DFT results

compound & system & theory & remark & shortest Ru–C bond length [Å] & max. Ru-C bond distance [Å] & adsorbate–surface Ru–N bond length [Å] & adsorbate–surface Ru–Si bond length [Å] & height above the topmost non-hydrogen atom of the adsorbate-free surface [Å] \\
\hline
bare β-Si3N4(0001) & Ru atom (bonded to 7 C, and to N and Si of the surface) of intact adsorbed RuCp2, coverage 0.67 per nm² & r²SCAN+rVV10 & the surface is metastable, as it has a lower form; partly dissociated, with a bond stretched by over 18% & 2.14 & 2.45 & 2.18 & 2.36 & 1.5 \\